First-principles data

(001)-oriented polar orthorhombic Hf0.5Zr0.5O2 (space group Pca2_1) between short-circuited (110)-oriented tungsten electrodes, film 8 cation planes thick, ordered alloying, bcc W at the film's in-plane lattice constant, sharp monodomain, cubic fluorite reference for P, Ti monolayer substituting the top electrode's film-side first plane | LDA on r²SCAN+rVV10 geometries (remark: not checked against measurements; a band edge is near the Fermi level in r2SCAN+rVV10, so carriers may spill into the film; electrons in the film probably pin an interface's barrier; such voltages were far off in lab checks, mostly with the wrong sign) | built-in voltage V_bi (top minus bottom electron barrier, D = 0): -0.83 V